formula, space group, case, theory, remark, result
Si (silicon), -, "Y interstitial (Yᵢ), net spin 1 μB at charge +2 and 2 μB at charge +1", r²SCAN, the spin is unsure; this method missed its lab check, transition level above valence band (+2/+1) 0.32 eV; transition level below conduction band (+2/+1) 0.45 eV
zircon-type ZrSiO₄, -, P substitutional on Zr (PZr), DD-RSH-CAM, a charge may not be stable; the carriers may be the host's own; this method missed its lab check, transition level above valence band (-1/-2) 7.27 eV; transition level below conduction band (-1/-2) 0.71 eV; transition level above valence band (-2/-3) 7.42 eV; transition level below conduction band (-2/-3) 0.55 eV
quartz (silica), P3₂21, Nb substitutional on Si (NbSi), r2SCAN with HSE06 band edges, less sure for a partly filled d or f shell; a charge may not be stable; the host's gap may be too narrow; this method missed its lab check, transition level above valence band (0/-1) 6.79 eV; transition level below conduction band (0/-1) 1.00 eV; transition level above valence band (-1/-2) 6.88 eV; transition level below conduction band (-1/-2) 0.92 eV
Ge (germanium), -, "F interstitial (Fᵢ), in its lowest form at each charge", HSE06, -, transition level above valence band (+1/-1) 0.15 eV; pressure coefficient of the transition level's height above the valence band (+1/-1) -39 meV/GPa; pressure coefficient of the transition level's depth below the conduction band (+1/-1) 90 meV/GPa
ZnSe (zinc selenide), -, H interstitial (Hᵢ), G0W0@r2SCAN + r2SCAN relaxation energies, the host's gap may be too narrow; not converged with the cell's size; not checked against measurements, transition level above valence band (+1/-1) 1.88 eV
GaP (gallium phosphide), -, H substitutional on P (HP), DD-RSH-CAM, a charge may not be stable, transition level above valence band (0/-1) 1.59 eV; transition level below conduction band (0/-1) 0.72 eV; transition level above valence band (-1/-2) 1.80 eV; transition level below conduction band (-1/-2) 0.51 eV
α-Ga2O3, R-3c, interstitial W, HSE06, "a lower state may be missing; spin-orbit coupling matters here, and is left out; less sure for a partly filled d or f shell; an unsure finite-size correction; the host's gap may be too narrow; this method missed its lab check", transition level above valence band (+6/+5) 2.11 eV; transition level below conduction band (+6/+5) 2.53 eV
sapphire (alumina), -, As substitutional on O (AsO), HSE06, the host's gap may be too narrow; not checked against measurements, transition level above valence band (+3/+1) 3.49 eV; transition level below conduction band (+3/+1) 4.62 eV; transition level above valence band (+1/0) 3.82 eV; transition level below conduction band (+1/0) 4.29 eV; transition level above valence band (0/-1) 4.62 eV; transition level below conduction band (0/-1) 3.49 eV
substitutional Sn on the Mo site next to S vacancy in freestanding 2H-MoS₂ monolayer, -, -, r2SCAN+rVV10+SOC, such values missed their lab check, transition level above valence band (+1/0) 0.05 eV; transition level below conduction band (+1/0) 1.68 eV; transition level relative to the vacuum level (+1/0) -6.07 eV; transition level above valence band (0/-1) 0.94 eV; transition level below conduction band (0/-1) 0.79 eV; transition level relative to the vacuum level (0/-1) -5.19 eV
m-zirconia, -, "Li substitutional on Zr (LiZr), net spin 1 μB at charge 0 and 0 μB at charge -1", r²SCAN, this method missed its lab check, transition level above valence band (0/-1) 0.83 eV; transition level below conduction band (0/-1) 3.32 eV
interstitial Ru in a-SiOₓ with stoichiometry parameter x = 1.5, -, mean over cells' lowest sites, PBEsol on r2SCAN geometries, not checked against measurements; the glass is a bond-switching model, transition level above valence band (+1/0) 0.19 eV; transition level above valence band (0/-1) 2.27 eV
substitutional defect Ge_Se in an unsupported 2H-WSe₂ sheet one monolayer thick, -, -, r2SCAN+rVV10+SOC, such values missed their lab check, transition level above valence band (+1/0) -0.39 eV; transition level below conduction band (+1/0) 1.80 eV; transition level relative to the vacuum level (+1/0) -5.48 eV; transition level above valence band (0/-1) 0.51 eV; transition level below conduction band (0/-1) 0.91 eV; transition level relative to the vacuum level (0/-1) -4.58 eV
monoclinic ScAl₇N₈, Cm, "Ru substitutional on Sc (RuSc), an ordered alloy", HSE06, less sure for a partly filled d or f shell; the host's gap may be too narrow, transition level above valence band (+2/+1) 1.13 eV; transition level below conduction band (+2/+1) 4.25 eV; transition level above valence band (+1/0) 3.09 eV; transition level below conduction band (+1/0) 2.29 eV; transition level above valence band (0/-1) 3.71 eV; transition level below conduction band (0/-1) 1.66 eV
alpha-silicon nitride, -, "Ba substitutional on Si (BaSi), on the 6c site with 4 N neighbours at a mean 1.74 Å", HSE06, the host's gap may be too narrow, transition level above valence band (0/-2) 2.79 eV; transition level below conduction band (0/-2) 3.34 eV
bixbyite indium oxide, Ia3̄, "Li substitutional on In (LiIn), on the In site with 6 O neighbours at a mean 2.19 Å, net spin 1 μB at charge -1 and 0 μB at charge -2", r²SCAN, one charge is never the lowest (negative U); this method missed its lab check, transition level above valence band (-1/-2) 0.77 eV; transition level below conduction band (-1/-2) 0.90 eV
tetragonal perovskite barium titanate, -, Na substitutional on Ti (NaTi), HSE06, the perfect host is probably unstable at 0 K; a charge may not be stable; the host's gap is unsure, transition level above valence band (+1/0) 0.05 eV; transition level below conduction band (+1/0) 3.32 eV
orthorhombic HfZrO₄ (HZO), Cmmm, B substitutional on Hf (BHf), DD-RSH-CAM, this method missed its lab check, transition level above valence band (+3/+2) 1.73 eV; transition level below conduction band (+3/+2) 4.73 eV
F adatom on a freestanding 1T-phase SnSe₂ monolayer, -, -, r2SCAN+rVV10, the same atoms are lower as another defect; such values missed their lab check, transition level above valence band (0/-1) 0.82 eV; transition level below conduction band (0/-1) 0.29 eV; transition level relative to the vacuum level (0/-1) -5.52 eV
bixbyite yttrium oxide, -, "Au substitutional on Y (AuY), on the 24d site with 6 O neighbours at a mean 2.28 Å", HSE06, "spin-orbit coupling matters here, and is left out; less sure for a partly filled d or f shell; the host's gap may be too narrow", transition level above valence band (0/-2) 2.76 eV; transition level below conduction band (0/-2) 2.90 eV
monoclinic hafnium oxide, P2₁/c, Cd substitutional on Hf (CdHf), DD-RSH-CAM, a charge may not be stable, transition level above valence band (+2/+1) 1.30 eV; transition level below conduction band (+2/+1) 5.48 eV; transition level above valence band (+1/0) 1.51 eV; transition level below conduction band (+1/0) 5.27 eV
FeSi-type ruthenium monosilicide, -, Co interstitial (Coᵢ), DD-RSH-CAM, "an unsure finite-size correction; a lower state may be missing; spin-orbit coupling matters here, and is left out; less sure for a partly filled d or f shell; this method missed its lab check", transition level above valence band (+1/0) 0.20 eV; transition level below conduction band (+1/0) 0.26 eV
c-boron phosphide, -, Cl substitutional on P (ClP), G0W0@r2SCAN + r2SCAN relaxation energies, not converged with the cell's size; not checked against measurements, transition level above valence band (+2/+1) 0.82 eV; transition level above valence band (+1/0) 1.60 eV
Rh on Pd's site in free-standing monolayer PdSe2 (pentagonal), -, -, dielectric-dependent range-separated hybrid r2SCAN, such values missed their lab check, transition level above valence band (0/-1) 1.76 eV; transition level below conduction band (0/-1) 1.04 eV; transition level relative to the vacuum level (0/-1) -4.53 eV
single extra Cu atom in B- and P-containing silicate glass (BPSG) with 3 B and 2 P per 14 Si, -, mean over cells' lowest sites, PBEsol on r2SCAN geometries, not checked against measurements; the glass is a bond-switching model, transition level above valence band (+1/-1) 3.47 eV
orthorhombic Si₂ON₂ (disilicon dinitride oxide), Cmc2₁, Ca substitutional on Si (CaSi), DD-RSH-CAM, a charge may not be stable; the host's gap may be too wide, transition level above valence band (0/-1) 2.58 eV; transition level below conduction band (0/-1) 5.53 eV
monoclinic B₄C (boron carbide), Cm, Si interstitial (Siᵢ), HSE06, a lower state may be missing; the host's gap may be too narrow; this method missed its lab check, transition level above valence band (+4/+2) 0.73 eV; transition level below conduction band (+4/+2) 3.07 eV
h-boron nitride, -, Cr interstitial (Crᵢ), r2SCAN+rVV10 with HSE06 band edges, a lower state may be missing; less sure for a partly filled d or f shell; an unsure finite-size correction; the host's gap may be too narrow, transition level above valence band (+2/+1) 1.43 eV; transition level below conduction band (+2/+1) 4.08 eV
A-type lanthanum oxide, -, "Mn substitutional on La (MnLa), net spin 3 μB at charge +1 and 4 μB at charge 0, in a metastable form at charge 0", r²SCAN, one charge is never the lowest (negative U); this method missed its lab check, transition level above valence band (+1/0) 1.49 eV; transition level below conduction band (+1/0) 2.74 eV
Ta_Zr defect in a free-standing 1T-ZrSe₂ monolayer, -, -, rev-vdW-DF2, such values missed their lab check, transition level above valence band (+1/0) 0.26 eV; transition level below conduction band (+1/0) 0.20 eV; transition level relative to the vacuum level (+1/0) -5.50 eV
wurtzite AlN, P63mc, "B on Al's site next to interstitial N, in its lowest form at each charge", DD-r2SCAN, not checked against measurements, transition level above valence band (0/-1) 3.25 eV; pressure coefficient of the transition level's height above the valence band (0/-1) 3 meV/GPa; pressure coefficient of the transition level's depth below the conduction band (0/-1) 41 meV/GPa
"interstitial Mo solute atom in hydrogen-containing amorphous silicon nitride (SiN:H, 20% H)", -, mean over cells' lowest sites, r²SCAN, not checked against measurements; the glass is a bond-switching model; the guest binds to a flaw of the glass in some cells, transition level above valence band (+3/+1) 0.67 eV
tetragonal GeSi₃, P4̄m2, "P substitutional on Ge (PGe), an ordered alloy", r2SCAN with HSE06 band edges + a hydrogenic model with r2SCAN's band mass, this method missed its lab check, transition level above valence band (+1/0) 0.90 eV; transition level below conduction band (+1/0) 0.03 eV